DFT results

We ran DFT (r2SCAN) on Cu13Ge2 [P-1] and found that its ΔE_f is 0.02 eV per atom.
We ran hybrid DFT (HSE06) on Tb2SrSe4 [Pnma] and found that its ΔE_f is -2.19 eV per atom.
We ran r²SCAN+rVV10 on Cs2S2O6 [P63mc] and found that its ΔE_f is -1.83 eV per atom.
When ZrHf14PdO32 [P1] is calculated with DFT (r2SCAN), the ΔE_f is -3.57 eV per atom.
We ran DFT (r2SCAN) on Zn2Ca [P63/mmc] and found that its ΔE_f is -0.30 eV per atom. Experimentally, Zn2Ca (Imma) has a formation enthalpy of -22.5 kcal/mol (298 K).
When SnNa3Sb3 [P21/c] is calculated with r²SCAN+rVV10, the ΔE_f is -0.31 eV per atom.
We ran r²SCAN+rVV10 on Na6MgZr3Si2O24P4 [P1] and found that its ΔE_f is -2.88 eV per atom.
When AlCuSiSe4 [I-4] is calculated with r²SCAN+rVV10, the ΔE_f is -0.64 eV per atom.